| Compound | Space group | Functional | θD from the mean sound velocity [K] |
|---|---|---|---|
| MgBe2Zn2S5 | R3m | DFT-PBEsol | 412.5 |